Computed values

Cu4IrSc5 [P4/mmm] by r²SCAN → colour CIELAB (L*) 69, colour CIELAB (a*) 5, colour CIELAB (b*) 11, colour CIELAB (C*) 13
AuCa3 [Cmcm] by r²SCAN → colour CIELAB (L*) 87, colour CIELAB (a*) -2, colour CIELAB (b*) 5, colour CIELAB (C*) 6
Ca3Mg2Ag3 [P63/mcm] by r²SCAN → colour CIELAB (L*) 89, colour CIELAB (a*) 0.00, colour CIELAB (b*) 6, colour CIELAB (C*) 6
IrHoSi [Pnma] by r²SCAN → colour CIELAB (L*) 70, colour CIELAB (a*) -1, colour CIELAB (b*) -1, colour CIELAB (C*) 1